- SiOCH model surface of methylated a-SiO2 (2.8 Si-CH3/nm², 1.4 OH/nm²), SnCl4 adsorbed, slab cell with a surface area of 1.45 nm²: rev-vdW-DF2//r²SCAN+rVV10 (remark: not checked against measurements; one patch of a glass that a learned potential made; the slab may have a lower form) molecular adsorption energy, E(surface + molecule) − E(surface) − E(molecule) -0.44 eV
- clean (0001) facet of Ru, MoCl5 adsorbed on a full inhibitor layer of aniline (bound by aniline → C6H6N* + ½ H2; 1.9 per nm²), slab cell with a surface area of 1.57 nm²: rev-vdW-DF2//r²SCAN+rVV10 (remark: not checked against measurements; its electronic state is in doubt; the inhibitors move aside, over an unknown barrier) molecular adsorption energy, E(surface + molecule) − E(surface) − E(molecule) -3.86 eV
- clean (110) facet of W, HfCl4 adsorbed on a full inhibitor layer of diethyl sulfide (bound by Et2S → C2H5S* + C2H5*; 2.7 per nm²), less one molecule per cell,, slab cell with a surface area of 1.48 nm²: optB88-vdW//r²SCAN+rVV10 (remark: not checked against measurements) molecular adsorption energy, E(surface + molecule) − E(surface) − E(molecule) -2.28 eV
- a-Si3N4 with an areal density of 4.3 per nm² for NH2 and 4.3 per nm² for NH, tricarbonyl(trimethylenemethane)ruthenium adsorbed on a full inhibitor layer of butylamine (bound by BuNH2 → C4H11N*; 1.7 per nm²), slab cell with a surface area of 1.16 nm²: HSE06-D3(BJ)//r²SCAN+rVV10 (remark: not checked against measurements; one patch of a glass that a learned potential made; the reference layer relaxed to a lower form; the slab has a lower form) molecular adsorption energy, E(surface + molecule) − E(surface) − E(molecule) -0.79 eV